Simulation summary

r2SCAN meta-GGA gives Ti2RuNiSb2 [I-42d] a formation energy of -0.70 eV per atom.
PET-OMAD-S (machine-learned potential) gives In<sub>4</sub>BP<sub>2</sub>As<sub>3</sub> [R3m] a formation energy of 0.01 eV per atom.
WC predicts that BaMoBiO6 [P312] (remark: doubtful: it includes the strain energy of another functional's geometry) has a formation energy of -1.95 eV per atom.
PET-OMAD-S (machine-learned potential) predicts that Al<sub>6</sub>PdCa [P4/mmm] has a formation energy of -0.36 eV per atom.